{"formula": "CFN", "sg": "#107", "xc": "HSE06+D3", "calculated lowest direct bandgap [eV]": 7.860}